| crystal | symmetry | case | theory | remark | result |
|---|---|---|---|---|---|
| (010) baddeleyite-type NOTa surface | - | 5.1 Å film | GGA-PBE | - | VBM depth below vacuum 3.31 eV |
| hexagonal MoSSe | P-6m2, No. 187 | point defect Cl_{Se}, 1 in 8 | LDA | doubtful | total spin magnetic moment of the cell 0.046 μB; maximum atom-resolved spin moment 0.010 μB |